First-principles data

CoNi3Al4 [Pmmm], Sn substituting for Al (next to 4 Co and 4 Ni), 1 in 16 by AM05 => density of states within about 0.4 eV of the Fermi energy 0.527 states/eV per atom, spin polarization around the Fermi energy -0.20 %, net spin magnetisation per cell 0.244 Bohr magnetons, highest spin moment of any atom 0.058 Bohr magnetons
hexagonal GaCrMg₁₄ [P-6m2], Gaᵢ[0], 32-atom cell, from the pure elements by PBEsol => formation energy E_f 1.11 eV
rhombohedral BiTlNaCs [R3m] by r²SCAN => V/N 41.4 A^3/atom
tetragonal Cu₇Ag₃ [P4/mmm] by vdW-DF2 => density of states within about 0.2 eV of the Fermi energy 0.293 states/eV per atom